Simulation summary

When Cu5Au6Si [Immm] is calculated with DFT (r2SCAN), the interband ε2 (3 eV) is 8.0 and the interband ε2 (5 eV) is 5.4.
When Hf2Zr3Zn [P4/mmm] is calculated with DFT (r2SCAN), the interband ε2 (3 eV) is 14 and the interband ε2 (5 eV) is 9.1.
We ran DFT (r2SCAN) on Y2Pt4Al3Ge [P-4m2] and found that its interband ε2 (0.5 eV) is 78, its interband ε2 (0.75 eV) is 59, its interband ε2 (1 eV) is 46, its interband ε2 (1.25 eV) is 33, its interband ε2 (1.5 eV) is 22 and its interband ε2 (2 eV) is 12.
We ran DFT (r2SCAN) on intermetallic Y3Ir8In [#160] and found that its interband ε2 (3 eV) is 14 and its interband ε2 (5 eV) is 8.4.
We ran DFT (r2SCAN) on intermetallic TaCoGa [#189] and found that its interband ε2 (3 eV) is 24 and its interband ε2 (5 eV) is 11.
When intermetallic Sr2Pt3Zn4Al [#115] is calculated with DFT (r2SCAN), the interband ε2 (3 eV) is 9.6 and the interband ε2 (5 eV) is 5.1.
When intermetallic Pa2Os2In [#127] is calculated with DFT (r2SCAN), the interband ε2 (0.5 eV) is 109, the interband ε2 (0.75 eV) is 72, the interband ε2 (1 eV) is 54, the interband ε2 (1.25 eV) is 50, the interband ε2 (1.5 eV) is 41 and the interband ε2 (2 eV) is 30.
When intermetallic Ca2PdAu3Ga4 [#115] is calculated with DFT (r2SCAN), the interband ε2 (0.5 eV) is 87, the interband ε2 (0.75 eV) is 74, the interband ε2 (1 eV) is 43, the interband ε2 (1.25 eV) is 25, the interband ε2 (1.5 eV) is 20 and the interband ε2 (2 eV) is 14.